Calculated properties

Calculations on the V$_{\mathrm{S}}^{×}$ defect (site 2 of 4) in monoclinic ordered Si$_{0.25}$Ge$_{0.75}$S$_2$ (C2) (24-atom supercell, referenced to the pure elements) with PET-OMat-S (machine-learned potential) yield a formation enthalpy of 1.8 eV. Calculations on the V$_{\mathrm{Ge}}^{×}$ defect (14-fold site) in orthorhombic TiNbGe$_4$ (F222) (36-atom supercell, referenced to the pure elements) with r2SCAN yield a formation enthalpy of 1.1 eV. Calculations on the V$_{\mathrm{Sc}}^{×}$ defect (site 2 of 2) in rhombohedral YSc$_4$N$_5$ (R-3m) (30-atom supercell, referenced to the pure elements) with vdW-DF2 (remark: doubtful: it includes the strain energy of another functional's geometry) yield a formation enthalpy of 8.8 eV. With PBE, we obtain for the V$_{\mathrm{Ru}}^{×}$ defect in orthorhombic ordered Ba$_{0.5}$Sr$_{0.5}$RuO$_3$ (Imm2) (30-atom supercell, referenced to the pure elements) (remark: doubtful) a formation enthalpy of 1.1 eV. With PBE, we obtain for the Ga$_{\mathrm{In}}^{×}$ defect (site 3 of 3) in trigonal In$_3$Ga$_2$AlP$_6$ (P3m1) (36-atom supercell, referenced to the pure elements) a formation enthalpy of -0.5 eV. With r2SCAN, we obtain for the Se$_{\mathrm{S}}^{×}$ defect (next to 3 Be and 1 Mg) in trigonal BeMg$_2$S$_2$Se (P3m1) (24-atom supercell, referenced to the pure elements) a formation enthalpy of 0.1 eV. Calculations on a neutral Sn-on-Bi antisite in SnBi2Sb2Te7 (P-3m1) (36-atom cell, from the pure elements) with PBE+D3(BJ) yield a formation enthalpy of 0.1 eV. Calculations on the V$_{\mathrm{Ni}}^{×}$ defect (next to 8 Ni and 4 Pt) in tetragonal FePtNi$_6$ (P4/mmm) (32-atom supercell, referenced to the pure elements) with PBEsol yield a formation enthalpy of 1.4 eV. With PBE+D3(BJ), we obtain for the V$_{\mathrm{Ti}}^{×}$ defect in trigonal TiSn$_2$S$_4$Se$_2$ (P-3m1) (36-atom supercell, referenced to the pure elements) a formation enthalpy of 7.0 eV. With PBEsol, we obtain for the Hf$_{\mathrm{Ge}}^{×}$ defect (site 2 of 2) in orthorhombic HfSnGe$_2$O$_8$ (Cmm2) (24-atom supercell, referenced to the pure elements) a formation enthalpy of -5.5 eV. With r2SCAN, we obtain for the Al$_{\mathrm{Ni}}^{×}$ defect (8-fold site) in orthorhombic Ru$_2$CoNi$_3$Al$_6$ (Cmmm) (36-atom supercell, referenced to the pure elements) a formation enthalpy of 1.4 eV. With r2SCAN, we obtain for the V$_{\mathrm{P}}^{×}$ defect (site 6 of 6) in monoclinic ordered Ta$_{0.5}$Nb$_{0.5}$P (Cm) (36-atom supercell, referenced to the pure elements) a formation enthalpy of 4.4 eV.